Calculated properties

Hg4SSe2Te in P3m1 by PBEsol => compression modulus 49 GPa